Calculated properties

At the RPBE + Boltzmann transport with electron-phonon scattering level, Heusler Cu2HfAl (Fm-3m) (remark: the same calculation in r2SCAN missed its lab check on Hall coefficients for a constant mean free path) shows an ordinary Hall coefficient R0 in the weak-field limit at 295 K (negative for electron-like carriers) of -2.69 ×10⁻¹⁰ m³/C and a 295 K carrier Hall mobility (phonon scattering only) of 20 cm²/Vs.

According to r²SCAN + Boltzmann transport with a constant mean free path, intermetallic Hf5NiSn3 (No. 193) (r2SCAN structure) (remark: this method missed its lab check; a component's sign depends on the scattering that is assumed; the bands' parts of the mean Hall coefficient nearly cancel, so unequal scattering could change even its sign; so anisotropic that a polycrystal's value can lie far from the mean) has an ordinary Hall effect (OHE) coefficient in a weak a-axis magnetic field at 295 K (negative for electrons) of -0.879 ×10⁻¹⁰ m³/C, a low-field ordinary Hall coefficient RH at 295 K for B ∥ c of 0.106 ×10⁻¹⁰ m³/C and a directionally averaged low-field Hall coefficient R0 at T = 295 K of -0.551 ×10⁻¹⁰ m³/C.

According to r²SCAN + spin-orbit coupling + Boltzmann transport with a constant relaxation time, SrMg2Pd (Cmcm) (r2SCAN structure, axes a < c < b) (remark: the same calculation in r2SCAN missed its lab check on Hall coefficients for a constant mean free path; a component's sign depends on the scattering that is assumed; so anisotropic that a polycrystal's value can lie far from the mean) has an ordinary Hall effect (OHE) coefficient in a weak a-axis magnetic field at 295 K (negative for electrons) of -1.73 ×10⁻¹⁰ m³/C, an ordinary low-field Hall coefficient RH for B ∥ b at 295 K (negative for electrons) of 0.787 ×10⁻¹⁰ m³/C, a low-field ordinary Hall coefficient RH at 295 K for B ∥ c of 1.00 ×10⁻¹⁰ m³/C and a directionally averaged low-field Hall coefficient R0 at T = 295 K of 0.020 ×10⁻¹⁰ m³/C.

At the r²SCAN + spin-orbit coupling + Boltzmann transport with a constant mean free path level, Zr5Al3C (P63/mcm) (r2SCAN structure) (remark: the same calculation in r2SCAN missed its lab check; so anisotropic that a polycrystal's value can lie far from the mean) shows an ordinary Hall effect (OHE) coefficient in a weak a-axis magnetic field at 295 K (negative for electrons) of -4.07 ×10⁻¹⁰ m³/C, a low-field ordinary Hall coefficient RH at 295 K for B ∥ c of 14.7 ×10⁻¹⁰ m³/C and a directionally averaged low-field Hall coefficient R0 at T = 295 K of 2.18 ×10⁻¹⁰ m³/C.

At the LAK + Boltzmann transport with a constant mean free path level, intermetallic SrHg2Sn2 (No. 12) (r2SCAN structure, axes b < c < a) (remark: the same calculation in r2SCAN missed its lab check; a component's sign depends on the scattering that is assumed) shows a directionally averaged low-field Hall coefficient R0 at T = 295 K of -2.00 ×10⁻¹⁰ m³/C.

At the r²SCAN + Boltzmann transport with electron-phonon scattering level, L12 TiRh3 (remark: this method missed its lab check on Hall coefficients for a constant mean free path) shows an ordinary Hall coefficient R0 in the weak-field limit at 295 K (negative for electron-like carriers) of 2.57 ×10⁻¹⁰ m³/C and a 295 K carrier Hall mobility (phonon scattering only) of 22 cm²/Vs.

At the r²SCAN + spin-orbit coupling + Boltzmann transport with a constant mean free path level, zirconium molybdenum phosphide (ZrMoP) (No. 189) (r2SCAN structure) (remark: the same calculation in r2SCAN missed its lab check; the mean Hall coefficient's sign depends on the scattering that is assumed; so anisotropic that a polycrystal's value can lie far from the mean) shows an ordinary Hall effect (OHE) coefficient in a weak a-axis magnetic field at 295 K (negative for electrons) of 5.33 ×10⁻¹⁰ m³/C, a low-field ordinary Hall coefficient RH at 295 K for B ∥ c of -4.21 ×10⁻¹⁰ m³/C and a directionally averaged low-field Hall coefficient R0 at T = 295 K of 2.15 ×10⁻¹⁰ m³/C.

At the PBEsol + Boltzmann transport with a constant relaxation time level, CaAu (Cmcm) (r2SCAN structure, axes a < c < b) (remark: the same calculation in r2SCAN missed its lab check on Hall coefficients for a constant mean free path; a component's sign depends on the scattering that is assumed) shows an ordinary Hall effect (OHE) coefficient in a weak a-axis magnetic field at 295 K (negative for electrons) of -0.640 ×10⁻¹⁰ m³/C, an ordinary low-field Hall coefficient RH for B ∥ b at 295 K (negative for electrons) of 0.300 ×10⁻¹⁰ m³/C, a low-field ordinary Hall coefficient RH at 295 K for B ∥ c of 0.300 ×10⁻¹⁰ m³/C and a directionally averaged low-field Hall coefficient R0 at T = 295 K of -0.013 ×10⁻¹⁰ m³/C.

At the PBEsol + Boltzmann transport with a constant mean free path level, scandium ruthenium silicide (ScRuSi) (No. 189) (r2SCAN structure) (remark: the same calculation in r2SCAN missed its lab check; the mean Hall coefficient's sign depends on the scattering that is assumed; so anisotropic that a polycrystal's value can lie far from the mean) shows an ordinary Hall effect (OHE) coefficient in a weak a-axis magnetic field at 295 K (negative for electrons) of -1.23 ×10⁻¹⁰ m³/C, a low-field ordinary Hall coefficient RH at 295 K for B ∥ c of -34.9 ×10⁻¹⁰ m³/C and a directionally averaged low-field Hall coefficient R0 at T = 295 K of -12.4 ×10⁻¹⁰ m³/C.

According to r²SCAN + Boltzmann transport with a constant relaxation time, yttrium germanide (Y5Ge3) (No. 193) (r2SCAN structure) (remark: this method missed its lab check on Hall coefficients for a constant mean free path) has an ordinary Hall effect (OHE) coefficient in a weak a-axis magnetic field at 295 K (negative for electrons) of -22.5 ×10⁻¹⁰ m³/C, a low-field ordinary Hall coefficient RH at 295 K for B ∥ c of -20.5 ×10⁻¹⁰ m³/C and a directionally averaged low-field Hall coefficient R0 at T = 295 K of -21.8 ×10⁻¹⁰ m³/C.

According to PBEsol + Boltzmann transport with a constant relaxation time, RhHg2 (P4/mmm) (r2SCAN structure) (remark: the same calculation in r2SCAN missed its lab check on Hall coefficients for a constant mean free path; a component's sign depends on the scattering that is assumed) has an ordinary Hall effect (OHE) coefficient in a weak a-axis magnetic field at 295 K (negative for electrons) of -1.66 ×10⁻¹⁰ m³/C, a low-field ordinary Hall coefficient RH at 295 K for B ∥ c of -0.435 ×10⁻¹⁰ m³/C and a directionally averaged low-field Hall coefficient R0 at T = 295 K of -1.25 ×10⁻¹⁰ m³/C.

According to r²SCAN + Boltzmann transport with a constant mean free path, Ag (Fm-3m) (r2SCAN structure) (remark: this method missed its lab check) has an ordinary Hall coefficient R0 in the weak-field limit at 295 K (negative for electron-like carriers) of -0.716 ×10⁻¹⁰ m³/C.

At the HSE06 + Boltzmann transport with a constant relaxation time level, intermetallic MgPd2 (No. 62) (r2SCAN structure, axes b < a < c) (remark: the same calculation in r2SCAN missed its lab check on Hall coefficients for a constant mean free path; so anisotropic that a polycrystal's value can lie far from the mean) shows an ordinary Hall effect (OHE) coefficient in a weak a-axis magnetic field at 295 K (negative for electrons) of -4.52 ×10⁻¹⁰ m³/C, an ordinary low-field Hall coefficient RH for B ∥ b at 295 K (negative for electrons) of -2.91 ×10⁻¹⁰ m³/C, a low-field ordinary Hall coefficient RH at 295 K for B ∥ c of -1.85 ×10⁻¹⁰ m³/C and a directionally averaged low-field Hall coefficient R0 at T = 295 K of -3.10 ×10⁻¹⁰ m³/C.

According to LAK + Boltzmann transport with a constant relaxation time, η-Nb3Ni2Si (r2SCAN structure) (remark: the same calculation in r2SCAN missed its lab check on Hall coefficients for a constant mean free path; may not be converged) has an ordinary Hall coefficient R0 in the weak-field limit at 295 K (negative for electron-like carriers) of -0.826 ×10⁻¹⁰ m³/C.

At the HSE06 + Boltzmann transport with a constant relaxation time level, calcium iridium silicide (Ca2Ir2Si) (No. 15) (r2SCAN structure, axes b < c < a) (remark: the same calculation in r2SCAN missed its lab check on Hall coefficients for a constant mean free path; so anisotropic that a polycrystal's value can lie far from the mean) shows a directionally averaged low-field Hall coefficient R0 at T = 295 K of 2.55 ×10⁻¹⁰ m³/C.

According to HSE06 + Boltzmann transport with a constant relaxation time, KHgAs (P63/mmc) (r2SCAN structure) (remark: the same calculation in r2SCAN missed its lab check on Hall coefficients for a constant mean free path; without dispersion, so weakly bound layers or chains may lie too far apart; its Fermi surface is small, so slight doping could change this greatly; it has a gap, or nearly one, in some functional, so may be no metal; the mean Hall coefficient's sign depends on the scattering that is assumed; may not be converged; so anisotropic that a polycrystal's value can lie far from the mean) has an ordinary Hall effect (OHE) coefficient in a weak a-axis magnetic field at 295 K (negative for electrons) of -447 ×10⁻¹⁰ m³/C, a low-field ordinary Hall coefficient RH at 295 K for B ∥ c of -1990 ×10⁻¹⁰ m³/C and a directionally averaged low-field Hall coefficient R0 at T = 295 K of -962 ×10⁻¹⁰ m³/C.

At the HSE06 + Boltzmann transport with a constant mean free path level, Chevrel-phase Mo3S4 (r2SCAN structure) (remark: the same calculation in r2SCAN missed its lab check; the mean Hall coefficient's sign depends on the scattering that is assumed) shows an ordinary Hall effect (OHE) coefficient in a weak a-axis magnetic field at 295 K (negative for electrons) of -7.52 ×10⁻¹⁰ m³/C, a low-field ordinary Hall coefficient RH at 295 K for B ∥ c of -8.08 ×10⁻¹⁰ m³/C and a directionally averaged low-field Hall coefficient R0 at T = 295 K of -7.71 ×10⁻¹⁰ m³/C.

According to PBEsol + Boltzmann transport with a constant relaxation time, MoPt2-type VNi2 (r2SCAN structure, axes a < b < c) (remark: the same calculation in r2SCAN missed its lab check on Hall coefficients for a constant mean free path; a component's sign depends on the scattering that is assumed; so anisotropic that a polycrystal's value can lie far from the mean) has an ordinary Hall effect (OHE) coefficient in a weak a-axis magnetic field at 295 K (negative for electrons) of 1.56 ×10⁻¹⁰ m³/C, an ordinary low-field Hall coefficient RH for B ∥ b at 295 K (negative for electrons) of -0.530 ×10⁻¹⁰ m³/C, a low-field ordinary Hall coefficient RH at 295 K for B ∥ c of 0.746 ×10⁻¹⁰ m³/C and a directionally averaged low-field Hall coefficient R0 at T = 295 K of 0.591 ×10⁻¹⁰ m³/C.

At the r²SCAN + Boltzmann transport with a constant mean free path level, tantalum dihydride (No. 225) (r2SCAN structure) (remark: this method missed its lab check) shows an ordinary Hall coefficient R0 in the weak-field limit at 295 K (negative for electron-like carriers) of -1.71 ×10⁻¹⁰ m³/C.

At the PBEsol + Boltzmann transport with a constant relaxation time level, NbRh3 (Pm-3m) (r2SCAN structure) (remark: the same calculation in r2SCAN missed its lab check on Hall coefficients for a constant mean free path) shows an ordinary Hall coefficient R0 in the weak-field limit at 295 K (negative for electron-like carriers) of 2.61 ×10⁻¹⁰ m³/C.

At the LAK + Boltzmann transport with a constant mean free path level, beta-LiPb (No. 221) (r2SCAN structure) (remark: the same calculation in r2SCAN missed its lab check; the lattice has imaginary phonons at 295 K in one or more functionals) shows an ordinary Hall coefficient R0 in the weak-field limit at 295 K (negative for electron-like carriers) of -0.063 ×10⁻¹⁰ m³/C.

At the r²SCAN + Boltzmann transport with a constant relaxation time level, CuSe2 (Pnnm) (r2SCAN structure, axes c < a < b) (remark: this method missed its lab check on Hall coefficients for a constant mean free path) shows an ordinary Hall effect (OHE) coefficient in a weak a-axis magnetic field at 295 K (negative for electrons) of 1.52 ×10⁻¹⁰ m³/C, an ordinary low-field Hall coefficient RH for B ∥ b at 295 K (negative for electrons) of 2.50 ×10⁻¹⁰ m³/C, a low-field ordinary Hall coefficient RH at 295 K for B ∥ c of 3.60 ×10⁻¹⁰ m³/C and a directionally averaged low-field Hall coefficient R0 at T = 295 K of 2.54 ×10⁻¹⁰ m³/C.

At the r²SCAN + Boltzmann transport with a constant mean free path level, intermetallic Lu6Ni2Ga (No. 71) (r2SCAN structure, axes a < b < c) (remark: this method missed its lab check; a component's sign depends on the scattering that is assumed; the bands' parts of the mean Hall coefficient nearly cancel, so unequal scattering could change even its sign) shows an ordinary Hall effect (OHE) coefficient in a weak a-axis magnetic field at 295 K (negative for electrons) of -5.04 ×10⁻¹⁰ m³/C, an ordinary low-field Hall coefficient RH for B ∥ b at 295 K (negative for electrons) of 15.4 ×10⁻¹⁰ m³/C, a low-field ordinary Hall coefficient RH at 295 K for B ∥ c of -0.525 ×10⁻¹⁰ m³/C and a directionally averaged low-field Hall coefficient R0 at T = 295 K of 3.27 ×10⁻¹⁰ m³/C.

At the r²SCAN + spin-orbit coupling + Boltzmann transport with a constant relaxation time level, CsCl-type PdCu (r2SCAN structure) (remark: the same calculation in r2SCAN missed its lab check on Hall coefficients for a constant mean free path; the mean Hall coefficient's sign depends on the scattering that is assumed) shows an ordinary Hall coefficient R0 in the weak-field limit at 295 K (negative for electron-like carriers) of -0.666 ×10⁻¹⁰ m³/C.